{"formula": "WC gate on 2.2 nm HfO2 with a 0.7 nm SiO2 interfacial layer and 3 C in the oxygen plane", "xc": "PBEsol", "W_sep [J m⁻²]": 8.18}